DFT results

downeyite (SeO₂), (001) biaxial strain, ε∥ = -3%, ε⊥ = 0 by HISS → computed band gap 5.80 eV
InGa3Sb4 in Cm by PET-OMat-S (machine-learned potential) → enthalpy of formation -0.12 eV per atom